Simulation summary

Crystal; Symmetry; Method; Computed band gap [eV]
Pt3Ir6Zr2Hf; C2/m, monoclinic; HSE06; 0.00